Calculated properties

1. Cu2 Rh1 Ti1 [I4/mmm], (100) facet, film thickness 7.1 Å: rVV10 density of states within about 0.2 eV of the Fermi level 0.648 states/eV per atom
2. Ag2 Mg3 Rh1 [P4/mmm], (101) facet, film thickness 9.1 Å: r²SCAN+SOC density of states within about 0.2 eV of the Fermi level 0.344 states/eV per atom
3. Co1 Ir1 [I4₁/amd], (001) facet, film thickness 5.6 Å: rVV10 density of states within about 0.2 eV of the Fermi level 1.735 states/eV per atom, spin polarisation near the Fermi level -16.34 %, largest spin moment on one atom 1.042 μB
4. V7Co [I4/mmm]: PBEsol density of states within about 0.2 eV of the Fermi level 0.880 states/eV per atom, shear modulus (Hill average) 70.27 GPa, Young's modulus (Hill average) 189.8 GPa, elastic constant C11 296.4 GPa, elastic constant C12 191.5 GPa, elastic constant C13 146.0 GPa
5. Pt1 Rh1 Sc1 Sn1 [I4̄m2], (100) facet, film thickness 8.4 Å: r²SCAN density of states within about 0.2 eV of the Fermi level 0.611 states/eV per atom
6. FePt2, (10-10) film, about 13 Å thick, with Mn for the outermost Fe: HISS density of states within about 0.2 eV of the Fermi level 0.364 states/eV per atom, spin polarisation near the Fermi level -40.17 %, largest spin moment on one atom 4.451 μB
7. Hf5 In3 [P4/mmm], (110) facet, film thickness 10.9 Å: r²SCAN+D3(BJ) density of states within about 0.2 eV of the Fermi level 0.936 states/eV per atom
8. Ga1 Ir2 W1 [P4/mmm], (110) facet, film thickness 6.0 Å: HSE06 density of states within about 0.2 eV of the Fermi level 0.621 states/eV per atom
9. L12 NbRh₃, (111) facet, film thickness 6.7 Å: PBEsol density of states within about 0.2 eV of the Fermi level 1.034 states/eV per atom
10. Ca1 Ga2 Pd1 Pt1 [P4/nmm], (100) facet, film thickness 8.2 Å: r²SCAN+SOC density of states within about 0.2 eV of the Fermi level 0.426 states/eV per atom
11. Sc2ZrO [Cmmm], (100) surface, 4.8 Å film: MVS density of states within about 0.2 eV of the Fermi level 1.150 states/eV per atom
12. TiBi2 [Fddd], (010) surface, 7.6 Å film: r²SCAN density of states within about 0.2 eV of the Fermi level 0.691 states/eV per atom
13. Ge1 Ir1 Mg1 [P4/nmm], (100) facet, film thickness 12.2 Å: HSE06 density of states within about 0.2 eV of the Fermi level 0.342 states/eV per atom
14. In2 Ir1 La1 [Cmcm], (010) facet, film thickness 10.2 Å: BEEF-vdW density of states within about 0.2 eV of the Fermi level 0.618 states/eV per atom
15. Ag1 Cu4 [P4/mmm], (101) facet, film thickness 10.6 Å: LDA density of states within about 0.2 eV of the Fermi level 0.317 states/eV per atom
16. Cu1 Ga1 U1 [P6₃/mmc], (101̄0) facet, film thickness 7.9 Å: r²SCAN density of states within about 0.2 eV of the Fermi level 1.035 states/eV per atom, spin polarisation near the Fermi level 40.07 %, largest spin moment on one atom 2.462 μB
17. Ni1 Se4 Y5 [I4/m], (100) facet, film thickness 8.9 Å: r²SCAN (remark: doubtful: the average over energy may be far from the value at the Fermi level itself, and can even change the other way) density of states within about 0.2 eV of the Fermi level 0.661 states/eV per atom
18. Al1 Pt4 Sc2 Si1 [Amm2], (010) facet, film thickness 3.5 Å: PBEsol (remark: doubtful) density of states within about 0.2 eV of the Fermi level 0.515 states/eV per atom
19. Al1 Ba1 Zn2 [R3̄m], (112̄0) facet, film thickness 8.8 Å: HSE06 density of states within about 0.2 eV of the Fermi level 0.528 states/eV per atom
20. Au5 Pd4 [I4/mmm], (100) facet, film thickness 8.5 Å: MS0 density of states within about 0.2 eV of the Fermi level 0.970 states/eV per atom
21. Ca1 Ir2 Zr1 [P4/mmm]: HSE03 density of states within about 0.2 eV of the Fermi level 0.316 states/eV per atom, mean Fermi velocity 6.702 10⁵ m/s
22. Au3 Pt1 [I4/mmm], (100) facet, film thickness 8.2 Å: HSE06 density of states within about 0.2 eV of the Fermi level 0.224 states/eV per atom
23. Si3 Yb5 [P6₃/mcm], (101̄1) facet, film thickness 4.8 Å: PBEsol density of states within about 0.2 eV of the Fermi level 5.188 states/eV per atom
24. Ag2 Al1 In1 Sc4 [R3̄m]: HSE06 density of states within about 0.2 eV of the Fermi level 0.459 states/eV per atom
25. Al2 Pd5 [C2/c], (001) facet, film thickness 7.1 Å: r²SCAN density of states within about 0.2 eV of the Fermi level 0.355 states/eV per atom
26. ZrTiSi [P4/nmm], (100) surface, 5.6 Å film: PBEsol density of states within about 0.2 eV of the Fermi level 1.429 states/eV per atom
27. Fe3 Sn1, (101̄0)-oriented film, roughly 9 Å in thickness, outermost Sn sites occupied by Ga: HSE03 density of states within about 0.2 eV of the Fermi level 0.312 states/eV per atom, spin polarisation near the Fermi level -22.40 %, largest spin moment on one atom 3.081 μB
28. Co2 Sc1 Ti1 [Fm3̄m], (110) facet, film thickness 4.3 Å: LDA density of states within about 0.2 eV of the Fermi level 0.973 states/eV per atom, largest spin moment on one atom 0.000 μB
29. Pd1 Ti1, (010)-oriented film, around 11 Å in thickness, indices relative to the ordered structure's axes: PBEsol density of states within about 0.2 eV of the Fermi level 1.358 states/eV per atom
30. S1 Sc2 Se1 [R3m], (112̄0) facet, film thickness 10.9 Å: r²SCAN density of states within about 0.2 eV of the Fermi level 0.591 states/eV per atom
31. Al5 Co1 Cu4 [C2/m], (100) facet, film thickness 20.0 Å: HSE06 density of states within about 0.2 eV of the Fermi level 0.288 states/eV per atom
32. C1 Mg2 Rh6 [Fm3̄m], (111) facet, film thickness 9.0 Å: r²SCAN density of states within about 0.2 eV of the Fermi level 0.686 states/eV per atom